compound & case & functional & remark & result \\
\hline
bcc Mo Σ19 (116)[1-10] symmetric tilt grain boundary containing V & Mo substitutional site, 3.8 Å off the boundary plane, 1 solute/0.61 nm² & r²SCAN & this method missed its lab check & segregation energy ΔE_seg from a bulk Mo substitutional site (negative if bound) 0.03 eV \\
platinum at the Mo(110)//bcc Ta(110) coincidence interphase boundary & 1 solute per 0.63 nm², 9:8 surface unit cell match, twist angle 19.5°, Ta strain 1.1% and 1.1% & RPBE & not checked against measurements; an idealized interface, with no sites tried inside the Ta; an atom of the conductor has entered the other material & segregation energy at the most stable site, relative to a substitutional site in bulk Mo (negative = favorable segregation) -1.32 eV \\